First-principles data

low-density a-InGaZnO4 (ρ = 5.53 g/cm³), Zn atom (neighbours O at 1.88, 1.95, 2.05 and 2.12 Å; nearest metal In at 2.96 Å; 2.42 Å from the defect) at an O vacancy (charge +1; the missing O was bonded to 2 In and 2 Zn; nearest metals In at 1.9 Å, In at 2.2 Å, Zn at 2.4 Å, Zn at 3.1 Å and Zn at 3.6 Å) by HSE06 on r²SCAN geometries (remark: a learned potential made the glass; this form is never the stable one in HSE06) -> site-projected s spin magnetisation (PAW sphere) 0.007 electrons, p contribution to the atom's net spin in its projector augmented-wave (PAW) sphere 0.005 electrons, d spin density integrated over the atom's PAW sphere 0.005 electrons